Crystal	Space group	Case	Method	Remark	Result	experiment
LiLa2AuO2Se2	#115	-	evGW0@r²SCAN	-	theoretical min. direct gap 2.547 eV	-
Hf2Mo3N4	#164	-	DFT-r2SCAN	-	mean atomic volume 11.5 Å3/atom	-
rock-salt neptunium antimonide	-	-	DFT-PBEsol	-	DOS near EF (about ±0.2 eV) 4.191 states/eV per atom; average Fermi velocity 0.653 10⁵ m/s; spin polarization around the Fermi energy 96.50 %; C11 197.7 GPa; C12 5.73 GPa; C44 0.19 GPa	-
Ti (titanium)	#225	-	DFT (LDA)	-	C44 57.93 GPa; polycrystalline Poisson's ratio ν (Hill average) 0.376; polycrystalline longitudinal sound velocity 5.819 km s⁻¹; vt (polycrystal) 2.593 km s⁻¹; θD from the mean sound velocity 345.8 K	Ti (P63/mmc): transverse speed of sound = 3.12 km/s (commercially pure), Debye temperature = 425 K (calorimetric, low-temperature specific heat); Ti (phase not stated): Poisson's ratio = 0.306 (120 K), longitudinal speed of sound = 6.07 km/s (polycrystal, 293 K, isotropic, unbounded solid)
B2PN	#122	-	GFN1-xTB (tight binding)	-	mean atomic volume 8.7 Å3/atom	-
PbMgSSe	#166	R3m configuration, 12% heteroatomic pairs	DFT-r2SCAN	-	energy relative to the R-3m ordering 4.179 meV/atom	-
Ti4InPbN2	#187	-2.4% isotropic strain within the (0001) plane	DFT-r2SCAN	-	mean atomic volume 14.5 Å3/atom	-
Ba5Sb2OTe	#123	-	DFT-PBEsol	-	frequency of the lowest Γ-point optical mode (negative values denote imaginary frequencies) -64.26 1/cm	-
Zr3InN	#221	-3% uniaxial deformation along [001], cell otherwise fixed	PET-OMat-S (machine-learned potential)	-	strain energy Es 9.669 meV/atom; σ_uniaxial (tensile > 0) -5.994 GPa	-
RbAuTeSe2	#15	-	DFT-PBEsol	doubtful	average ε∞ 10.87; isotropically averaged refractive index n(λ → ∞) 3.297	-
Gd4Fe3ReSi4	#121	-	MS1	doubtful	DOS near EF (about ±0.4 eV) 0.722 states/eV per atom; spin polarization around the Fermi energy 1.05 %; max. atomic spin moment ms 7.015 Bohr magnetons	-
Ta2WSiC4	#156	-	MS-B86bl	-	theoretical E_gap 0.00 eV	-